Ti4C3N (No. 12) | r²SCAN | enthalpy of formation: -1.25 eV/atom
CdZn2O3 (No. 36) | r²SCAN+rVV10 | enthalpy of formation: -1.51 eV/atom